Simulation summary

At the rev-vdW-DF2 level, the reaction Rh(MeCp)(chd)* → Rh(cyclo[C(CH2)CHCHCHCH])(chd)* + H* on Rh(111) precovered with 7.6 CO per nm² (1.57 nm² cell, chd: 1,3-cyclohexadiene) shows a C-H distance in the transition state (breaking bond) of 1.47 Å, a magnitude of the transition state's imaginary frequency (rigid slab) of 897 cm-1, a net Bader charge on the adsorbate in the transition state of 0.60 e and a zero-point correction to the forward barrier of -0.13 eV.
According to rev-vdW-DF2, the reaction Ru(EtCp)(dmpd)* → Ru(CH3C(CH2)CHC(CH2)CH2)(EtCp)* + H* on Ru(10-15) precovered with 5.9 O per nm² (1.69 nm² cell, dmpd: 2,4-dimethylpentadienyl) (remark: the layer rearranges into a higher form than its reference, and a lower one may exist; the search may have missed a lower arrangement of the layer) has a C-H distance in the transition state (breaking bond) of 1.71 Å, a magnitude of the transition state's imaginary frequency (rigid slab) of 537 cm-1, a net Bader charge on the adsorbate in the transition state of 0.25 e and a zero-point correction to the forward barrier of -0.12 eV.
At the rev-vdW-DF2 level, the reaction Mo((CH3)3CN)2Cl2* → Mo(CH3C(CH2)(CH3)N)((CH3)3CN)Cl2* + H* on Mo(110) precovered with 6.8 Cl per nm² (1.75 nm² cell) shows a C-H distance in the transition state (breaking bond) of 1.66 Å, a magnitude of the transition state's imaginary frequency (rigid slab) of 622 cm-1, a net Bader charge on the adsorbate in the transition state of -1.69 e and a zero-point correction to the forward barrier of -0.15 eV.
At the rev-vdW-DF2 level, the reaction Ir(MeCp)(chd)* → Ir(cyclo[C(CH2)CHCHCHCH])(chd)* + H* on Ir(211) precovered with 7.7 CO per nm² (1.82 nm² cell, chd: 1,3-cyclohexadiene) shows a C-H distance in the transition state (breaking bond) of 1.42 Å, a magnitude of the transition state's imaginary frequency (rigid slab) of 727 cm-1, a net Bader charge on the adsorbate in the transition state of 0.08 e and a zero-point correction to the forward barrier of -0.12 eV.